With DD-PBE0 on HSE06 geometries, we obtain for C on Si's site next to interstitial Li in alpha-quartz SiO2 (space group P3221) (charge 0, spin 1/2, about C1 symmetry, nucleus: O with 1 C at 1.35 Å and 1 Si at 1.64 Å, 1.35 Å from the atom with the most spin) an isotropic part of the ¹⁷O hyperfine tensor of -9.42 MHz, a ¹⁷O anisotropic HFCC A_aniso (A∥ = A_iso + 2A_aniso) of -18.3 MHz, a quadrupolar coupling constant χ of oxygen-17 of -9.64 MHz and an integrated spin magnetization in the atom's Voronoi volume of 0.089 electrons.

With r2SCAN on HSE06 geometries, we obtain for C on O's site next to Ge on Al's site in alpha-Al2O3 (space group R-3c) (charge +1, spin 1, about C1 symmetry, nucleus: O with 4 Al at 1.86 to 2.00 Å, 2.68 Å from the atom with the most spin) (remark: in a test radical the isotropic part was over 25% off the all-electron value) an isotropic part of the ¹⁷O hyperfine tensor of -13.2 MHz and a ¹⁷O anisotropic HFCC A_aniso (A∥ = A_iso + 2A_aniso) of -4.03 MHz.

With HSE06, we obtain for the Lu–Ti complex (Lu_Hf–Ti_Hf) in monoclinic hafnium oxide (space group #14) (charge +1, spin 1, about C1 symmetry, nucleus: O with 1 Ti at 1.82 Å, 1 Hf at 2.20 Å and 1 Lu at 2.26 Å, 2.59 Å from the atom with the most spin) an isotropic part of the ¹⁷O hyperfine tensor of -6.86 MHz, a ¹⁷O anisotropic HFCC A_aniso (A∥ = A_iso + 2A_aniso) of -7.04 MHz, a quadrupolar coupling constant χ of oxygen-17 of -1.86 MHz, a quadrupole asymmetry parameter of 0.79, an integrated spin magnetization in the atom's Voronoi volume of 0.085 electrons and a site-projected net spin of s character (PAW sphere) of 0.002 electrons.

With HSE06, we obtain for the F–F complex (F_O–F_O) in alpha-quartz germanium dioxide (space group #152) (charge +1, spin 1/2, about C1 symmetry, nucleus: O with 2 Ge at 1.75 Å, 1.75 Å from the atom with the most spin) (remark: this charge is never the stable one) an isotropic part of the ¹⁷O hyperfine tensor of -75.9 MHz, a ¹⁷O anisotropic HFCC A_aniso (A∥ = A_iso + 2A_aniso) of -13.8 MHz, a quadrupolar coupling constant χ of oxygen-17 of -7.36 MHz, a quadrupole asymmetry parameter of 0.73, an integrated spin magnetization in the atom's Voronoi volume of 0.082 electrons and a site-projected net spin of s character (PAW sphere) of 0.009 electrons.

Calculations on W on Hf's site next to interstitial H in HfZrO4 (space group Pc) (polar orthorhombic phase, Hf and Zr in alternate (001) planes, charge -1, spin 1, about C1 symmetry, nucleus: O with 1 W at 2.10 Å, 1 Hf at 2.14 Å and 1 Zr at 2.14 Å, 2.1 Å from the atom with the most spin) with DD-PBE0 on HSE06 geometries yield an isotropic part of the ¹⁷O hyperfine tensor of -0.32 MHz, a ¹⁷O anisotropic HFCC A_aniso (A∥ = A_iso + 2A_aniso) of -2.92 MHz, a quadrupolar coupling constant χ of oxygen-17 of -2.42 MHz and an integrated spin magnetization in the atom's Voronoi volume of 0.066 electrons.

With PBEsol on HSE06 geometries, we obtain for Os on Ti's site in rutile TiO2 (space group P42/mnm) (charge +1, spin 3/2, about D2h symmetry, nucleus: O with 1 Os at 1.94 Å and 2 Ti at 2.00 to 2.01 Å, 1.94 Å from the atom with the most spin, mean of 4 alike) an isotropic part of the ¹⁷O hyperfine tensor of -0.61 MHz, a ¹⁷O anisotropic HFCC A_aniso (A∥ = A_iso + 2A_aniso) of 4.01 MHz, a quadrupolar coupling constant χ of oxygen-17 of -2.91 MHz and an integrated spin magnetization in the atom's Voronoi volume of 0.161 electrons.

Calculations on substitutional Ru on the Zr site (Ru_Zr) in monoclinic zirconia (charge +1, spin 3/2, about C1 symmetry, nucleus: O with 1 Ru at 1.93 Å and 2 Zr at 2.12 Å, 1.93 Å from the atom with the most spin) with HSE06 yield an isotropic part of the ¹⁷O hyperfine tensor of -3.59 MHz, a ¹⁷O anisotropic HFCC A_aniso (A∥ = A_iso + 2A_aniso) of -4.35 MHz, a quadrupolar coupling constant χ of oxygen-17 of -4.78 MHz, a quadrupole asymmetry parameter of 0.29, an integrated spin magnetization in the atom's Voronoi volume of 0.092 electrons and a site-projected net spin of s character (PAW sphere) of 0.002 electrons.

With r2SCAN on HSE06 geometries, we obtain for substitutional Ru on the Sn site (Ru_Sn) in tetragonal rutile tin dioxide (charge 0, spin 1, about D2h symmetry, nucleus: O with 3 Sn at 2.06 to 2.07 Å, 4.25 Å from the atom with the most spin, mean of 8 alike) (remark: in a test radical the isotropic part was over 25% off the all-electron value) an isotropic part of the ¹⁷O hyperfine tensor of -0.91 MHz and a ¹⁷O anisotropic HFCC A_aniso (A∥ = A_iso + 2A_aniso) of -0.36 MHz.

With PBEsol on HSE06 geometries, we obtain for the Ti–vacancy complex (Ti_Mg–V_Mg) in magnesium oxide (MgO) (space group #225) (charge +1, spin 1/2, about Cs symmetry, nucleus: O with 5 Mg at 2.01 to 2.05 Å, 3.05 Å from the atom with the most spin) (remark: HSE06, which gave the structure, may spread the hole too far) an isotropic part of the ¹⁷O hyperfine tensor of -2.37 MHz, a ¹⁷O anisotropic HFCC A_aniso (A∥ = A_iso + 2A_aniso) of -10.3 MHz, a quadrupolar coupling constant χ of oxygen-17 of 0.96 MHz and an integrated spin magnetization in the atom's Voronoi volume of 0.068 electrons.

Calculations on the Ca–vacancy complex (Ca_Y–V_O) in cubic yttrium oxide (charge 0, spin 1/2, on the Y site with 6 O at a mean 2.28 Å, about C1 symmetry, nucleus: O with 4 Y at 2.26 to 2.33 Å, 2.3 Å from the atom with the most spin) with DD-PBE0 on HSE06 geometries yield an isotropic part of the ¹⁷O hyperfine tensor of -8.91 MHz, a ¹⁷O anisotropic HFCC A_aniso (A∥ = A_iso + 2A_aniso) of -1.91 MHz, a quadrupolar coupling constant χ of oxygen-17 of -1.00 MHz and an integrated spin magnetization in the atom's Voronoi volume of 0.035 electrons.

Calculations on Be on Ga's site next to Li on Ga's site in β-Ga2O3 (space group C2/m) (charge -2, spin 1/2, on the Ga site with 4 O at a mean 1.84 Å and the Ga site with 6 O at a mean 2.00 Å, about C1 symmetry, nucleus: O with 1 Be at 1.69 Å, 1 Ga at 1.88 Å and 1 Li at 2.26 Å, with the most spin) with r2SCAN on HSE06 geometries (remark: in a test radical the isotropic part was over 25% off the all-electron value) yield an isotropic part of the ¹⁷O hyperfine tensor of -102 MHz and a ¹⁷O anisotropic HFCC A_aniso (A∥ = A_iso + 2A_aniso) of -122 MHz.

Calculations on the Al–Ge complex (Al_La–Ge_La) in A-lanthanum oxide (charge 0, spin 1/2, about C1 symmetry, nucleus: O with 1 Ge at 1.80 Å and 3 La at 2.55 to 2.71 Å, 1.8 Å from the atom with the most spin, mean of 2 alike) with DD-PBE0 on HSE06 geometries (remark: this charge is never the stable one) yield an isotropic part of the ¹⁷O hyperfine tensor of -41.4 MHz, a ¹⁷O anisotropic HFCC A_aniso (A∥ = A_iso + 2A_aniso) of -17.3 MHz, a quadrupolar coupling constant χ of oxygen-17 of -5.25 MHz and an integrated spin magnetization in the atom's Voronoi volume of 0.101 electrons.

With DD-PBE0 on HSE06 geometries, we obtain for the B–vacancy complex (B_Si–V_O) in hafnon (hafnium silicate) (charge +2, spin 1/2, about Cs symmetry, nucleus: O with 1 Si at 1.63 Å and 2 Hf at 2.09 to 2.40 Å, 2.57 Å from the atom with the most spin, mean of 2 alike) an isotropic part of the ¹⁷O hyperfine tensor of -12.4 MHz, a ¹⁷O anisotropic HFCC A_aniso (A∥ = A_iso + 2A_aniso) of -10.6 MHz, a quadrupolar coupling constant χ of oxygen-17 of 3.11 MHz and an integrated spin magnetization in the atom's Voronoi volume of 0.058 electrons.

With HSE06, we obtain for the Cu–Mg complex (Cu_Zn–Mg_Zn) in wurtzite zinc oxide (charge +1, spin 1, about C1 symmetry, nucleus: O with 1 Cu at 1.90 Å and 3 Zn at 2.04 to 2.05 Å, 1.9 Å from the atom with the most spin) an isotropic part of the ¹⁷O hyperfine tensor of -23.4 MHz, a ¹⁷O anisotropic HFCC A_aniso (A∥ = A_iso + 2A_aniso) of -21.0 MHz, a quadrupolar coupling constant χ of oxygen-17 of -5.50 MHz, a quadrupole asymmetry parameter of 0.09, an integrated spin magnetization in the atom's Voronoi volume of 0.273 electrons and a site-projected net spin of s character (PAW sphere) of 0.008 electrons.